Ba1 Cu1 Ga1 Ir1 (R3m); r²SCAN; V$_{zz}$ at the Ba nucleus: -17.4 ×10²¹ V/m²; asymmetry parameter of the electric field gradient at Ba: 0.00; absolute value of the nuclear quadrupole coupling constant of barium: 99.4 MHz; highest NQR transition frequency for Ba: 49.7 MHz; V$_{zz}$ at the Cu nucleus: 6.99 ×10²¹ V/m²; asymmetry parameter of the electric field gradient at Cu: 0.00
Ca2 O6 Sc1 Ta1 (P2$_1$/c); r²SCAN; VB1–VB2 splitting: 0.00 eV